gaseous MnI(CO)3, name: tricarbonyliodomanganese
functional: ωB97X-D3(BJ)
remark: a ground state's spin is unsure
zero-point energy EZP: 0.718 eV
lowest normal-mode frequency (harmonic): 26 cm-1
harmonic wavenumber of the highest-frequency mode: 2186 cm-1

HfSiO4 (I41/amd), vacancy of Si, charge +1, spin 3/2, about Cs symmetry, nucleus: O with 2 Hf at 2.06 to 2.12 Å and 1 O at 2.19 Å, with the most spin
functional: hybrid DFT (HSE06)
remark: this charge is never the stable one; a lower, rearranged state exists; the state is in doubt; the ground state is unsure
¹⁷O Fermi contact term: -18.4 MHz
¹⁷O dipolar hyperfine coupling T (A∥ = a_iso + 2T): -43.0 MHz
¹⁷O quadrupole coupling constant: -14.8 MHz
η: 0.29
site spin magnetisation (Voronoi-cell integration): 0.861 electrons
s-projected spin magnetization within the atom's PAW sphere: 0.013 electrons